First-principles data

formula & symmetry & case & theory & result \\
\hline
CdSnBi2 & P4/mmm & - & PET-OMat-S (machine-learned potential) & elastic tensor component C$_{44}$ 5.85 GPa; Poisson's ratio (Hill) 0.413 \\
monoclinic Fe$_2$CoMn$_3$ & P2/m, #10 & 8 GPa & HSE12s & computed energy band gap 0.00 eV \\
orthorhombic CdHg$_2$S$_2$Se & Cmc2$_1$, #36 & 3 GPa & r²SCAN & computed energy band gap 0.33 eV \\
tetragonal Pb$_3$CdSe$_4$ & P4/mmm, #123 & - & r2SCAN-L & atomic volume 28.3 Å3/atom \\